Computed values

We ran r2SCAN with a full core hole on an O atom (neighbours Ga at 1.78 Å (which has 4 O), Ga at 1.85 Å (5 O), Ga at 2.03 Å (5 O)) in amorphous In-Ga oxide (In:Ga = 1:5) (defect-free, quenched sample 3, 1 eV broadening, energy scale calibrated to ZnO's measured peak) (remark: not checked against measurements; a learned potential made the glass) and found that its O K-edge absorption intensity at the top of peak 1 of 4 (as a cross section) is 1.07 Mb, its O K-edge XAS peak cross-section (peak 2 of 4) is 0.86 Mb, its σ$_{peak}$ (O K-edge XAS, peak 3 of 4) is 0.73 Mb and its oxygen K-edge X-ray absorption cross section at peak 4 of 4 is 0.42 Mb.

We ran r2SCAN with a full core hole on an O atom (neighbours Ga at 1.83 Å (which has 4 O), Ga at 1.90 Å (3 O), Zn at 1.99 Å (4 O); 3.01 Å from the defect) at an O vacancy (charge 0; the missing O was bonded to 2 Ga and 1 Zn; nearest metals Ga at 1.6 Å, Ga at 1.8 Å, Zn at 2.5 Å, Ga at 3.0 Å and Ga at 3.3 Å) in amorphous Ga-Zn-O with Ga:Zn = 5:1 (spectrum broadened by 1 eV, photon energies calibrated using the experimental ZnO peak) (remark: not checked against measurements; a learned potential made the glass) and found that its O K-edge absorption intensity at the top of peak 1 of 3 (as a cross section) is 1.14 Mb, its O K-edge XAS peak cross-section (peak 2 of 3) is 0.62 Mb and its σ$_{peak}$ (O K-edge XAS, peak 3 of 3) is 0.56 Mb.

When an O atom (neighbours Ga at 1.85 Å (which has 4 O), Zn at 2.07 Å (5 O), In at 2.12 Å (4 O); 3.01 Å from the defect) at an O vacancy (charge 0; the missing O was bonded to 3 In and 1 Ga; nearest metals Ga at 1.7 Å, In at 1.9 Å, In at 2.4 Å, In at 2.9 Å and In at 3.5 Å) in a-In–Ga–Zn–O with cation ratio In:Ga:Zn = 10:1:1 (spectrum broadened by 1 eV, photon energies calibrated using the experimental ZnO peak) is calculated with r2SCAN with a full core hole (remark: not checked against measurements; a learned potential made the glass), the O K-edge absorption intensity at the top of peak 1 of 4 (as a cross section) is 0.82 Mb, the O K-edge XAS peak cross-section (peak 2 of 4) is 0.99 Mb, the σ$_{peak}$ (O K-edge XAS, peak 3 of 4) is 0.98 Mb and the oxygen K-edge X-ray absorption cross section at peak 4 of 4 is 0.46 Mb.

We ran r2SCAN with half a core hole on an O atom (neighbours Ga at 1.87 Å (which has 5 O), Ga at 1.90 Å (5 O), Zn at 1.93 Å (4 O)) in low-density a-InGaZnO$_{4}$ (ρ = 5.53 g/cm³) (no defects, quench #7, broadening = 1 eV, energy calibrated to expt. ZnO peak) (remark: not checked against measurements; a learned potential made the glass) and found that its O K-edge absorption intensity at the top of peak 1 of 3 (as a cross section) is 1.24 Mb, its O K-edge XAS peak cross-section (peak 2 of 3) is 1.00 Mb and its σ$_{peak}$ (O K-edge XAS, peak 3 of 3) is 0.57 Mb.

We ran LAK with a full core hole on r2SCAN geometries on an O atom (neighbours Ga at 1.86 Å (which has 4 O), Ga at 2.02 Å (5 O), In at 2.12 Å (6 O), In at 2.18 Å (6 O)) in a-In–Ga–Zn–O with cation ratio In:Ga:Zn = 3:2:1 (no defects, quench #5, broadening = 1 eV, energy calibrated to expt. ZnO peak) (remark: not checked against measurements; a learned potential made the glass) and found that its O K-edge absorption intensity at the top of peak 1 of 2 (as a cross section) is 1.21 Mb and its O K-edge XAS peak cross-section (peak 2 of 2) is 0.73 Mb.

When an O atom (neighbours Ga at 1.83 Å (which has 4 O), Zn at 2.00 Å (4 O), Zn at 2.01 Å (4 O), Zn at 2.30 Å (5 O)) in amorphous Ga-Zn-O with Ga:Zn = 1:5 (no defects, quench #1, broadening = 1 eV, energy calibrated to expt. ZnO peak) is calculated with r2SCAN with a full core hole (remark: not checked against measurements; a learned potential made the glass), the O K-edge absorption intensity at the top of peak 1 of 2 (as a cross section) is 1.07 Mb and the O K-edge XAS peak cross-section (peak 2 of 2) is 0.79 Mb.

When an O atom (neighbours Zn at 1.94 Å (which has 4 O), Zn at 1.96 Å (4 O), Zn at 1.97 Å (4 O), In at 2.36 Å (6 O)) in a-In–Ga–Zn–O with cation ratio In:Ga:Zn = 1:3:6 (no defects, quench #8, broadening = 1 eV, energy calibrated to expt. ZnO peak) is calculated with LAK with a full core hole on r2SCAN geometries (remark: not checked against measurements; a learned potential made the glass), the O K-edge absorption intensity at the top of peak 1 of 4 (as a cross section) is 1.05 Mb, the O K-edge XAS peak cross-section (peak 2 of 4) is 1.03 Mb, the σ$_{peak}$ (O K-edge XAS, peak 3 of 4) is 0.62 Mb and the oxygen K-edge X-ray absorption cross section at peak 4 of 4 is 0.54 Mb.

We ran r2SCAN with half a core hole on an O atom (neighbours Ga at 1.80 Å (which has 4 O), Zn at 1.91 Å (4 O), Zn at 1.95 Å (5 O)) in amorphous Ga-Zn-O with Ga:Zn = 1:1 (no defects, quench #6, broadening = 1 eV, energy calibrated to expt. ZnO peak) (remark: not checked against measurements; a learned potential made the glass) and found that its O K-edge absorption intensity at the top of peak 1 of 3 (as a cross section) is 1.13 Mb, its O K-edge XAS peak cross-section (peak 2 of 3) is 0.87 Mb and its σ$_{peak}$ (O K-edge XAS, peak 3 of 3) is 0.48 Mb.

When an O atom (neighbours Ga at 1.86 Å (which has 4 O), Ga at 1.93 Å (4 O), Ga at 2.00 Å (5 O)) in amorphous In-Ga-O with In:Ga = 1:2 (no defects, quench #6, broadening = 1 eV, energy calibrated to expt. ZnO peak) is calculated with r2SCAN with half a core hole (remark: not checked against measurements; a learned potential made the glass), the O K-edge absorption intensity at the top of peak 1 of 3 (as a cross section) is 1.41 Mb, the O K-edge XAS peak cross-section (peak 2 of 3) is 1.14 Mb and the σ$_{peak}$ (O K-edge XAS, peak 3 of 3) is 0.61 Mb.

When an O atom (neighbours Ga at 1.85 Å (which has 4 O), Zn at 1.99 Å (4 O), Zn at 2.05 Å (4 O), Zn at 2.06 Å (4 O)) in a-In–Ga–Zn–O with cation ratio In:Ga:Zn = 2:1:3 (no defects, quench #3, broadening = 1 eV, energy calibrated to expt. ZnO peak) is calculated with LAK with a full core hole on r2SCAN geometries (remark: not checked against measurements; a learned potential made the glass), the O K-edge absorption intensity at the top of peak 1 of 2 (as a cross section) is 1.39 Mb and the O K-edge XAS peak cross-section (peak 2 of 2) is 1.08 Mb.

When an O atom (neighbours Zn at 1.86 Å (which has 4 O), Ga at 1.89 Å (5 O), Ga at 1.92 Å (5 O)) in amorphous Ga-Zn-O with Ga:Zn = 2:1 (no defects, quench #5, broadening = 1 eV, energy calibrated to expt. ZnO peak) is calculated with r2SCAN with a full core hole (remark: not checked against measurements; a learned potential made the glass), the O K-edge absorption intensity at the top of peak 1 of 3 (as a cross section) is 1.35 Mb, the O K-edge XAS peak cross-section (peak 2 of 3) is 0.88 Mb and the σ$_{peak}$ (O K-edge XAS, peak 3 of 3) is 0.46 Mb.

When an O atom (neighbours Ga at 2.01 Å (which has 6 O), In at 2.07 Å (6 O), In at 2.11 Å (6 O)) in amorphous In-Ga-O with In:Ga = 2:1 (no defects, quench #3, broadening = 1 eV, energy calibrated to expt. ZnO peak) is calculated with LAK with a full core hole on r2SCAN geometries (remark: not checked against measurements; a learned potential made the glass), the O K-edge absorption intensity at the top of peak 1 of 2 (as a cross section) is 0.76 Mb and the O K-edge XAS peak cross-section (peak 2 of 2) is 0.89 Mb.

We ran r2SCAN with a full core hole on an O atom (neighbours Zn at 1.92 Å (which has 4 O), In at 2.08 Å (5 O), Zn at 2.14 Å (4 O), In at 2.20 Å (6 O)) in amorphous In-Zn-O with In:Zn = 1:2 (no defects, quench #2, broadening = 1 eV, energy calibrated to expt. ZnO peak) (remark: not checked against measurements; a learned potential made the glass) and found that its O K-edge absorption intensity at the top of peak 1 of 4 (as a cross section) is 1.04 Mb, its O K-edge XAS peak cross-section (peak 2 of 4) is 0.80 Mb, its σ$_{peak}$ (O K-edge XAS, peak 3 of 4) is 0.73 Mb and its oxygen K-edge X-ray absorption cross section at peak 4 of 4 is 0.58 Mb.